## aqueous [Ru(S$_2$O$_3$)(H$_2$O)$_5$]⁺ ion, octahedral, doublet, ligand bound by 1 S; ligand, in any protonation state: thiosulfate
ωB97M-V/SMD//B3LYP-D4 with no outer waters results
Wiberg bond order from Ru to the ligand's S: 0.98
lowest Wiberg bond order from Ru to water: 0.24
highest Wiberg bond order from Ru to water: 0.38